[rMS-RPBEl] Li2CsICl2 (I-42m): volume = 32.9 Å³ per atom